We ran r²SCAN+rVV10 on a rutile (101) TiO2/ZrO2 SL (3 cation layers alternating with 1, no applied stress, P21/c space group) (remark: not checked against measurements; the rutile cell can't hold a distortion that may lower it) and found that its effective coordination number (ECN) of zirconium is 6, its maximum Zr displacement from the ideal position is 0.00 Å and its maximum O displacement from the ideal position is 0.17 Å.

When rock salt Al0.75Sc0.25N with Zn on 8.33% of the cation sites and Zr on 8.33% of the cation sites (stress-free, one quasi-random Al28Sc12Zr4Zn4N48 cell) is calculated with r²SCAN+rVV10, the effective CN of Zr is 5.9, the mean bond length around Zr is 2.168 Å, the effective CN of N is 5.7 and the mean bond length around N is 2.108 Å.

When ZrO2 in the tetragonal P42/nmc structure with 1.56% N and 1.56% H on the anion sublattice (Zr32O62NH supercell, zero stress) is calculated with r²SCAN+rVV10, the effective CN of Zr is 6.7, the mean bond length around Zr is 2.156 Å, the effective CN of O is 3.4, the mean bond length around O is 2.157 Å, the effective CN of H is 2.7 and the mean bond length around H is 2.135 Å.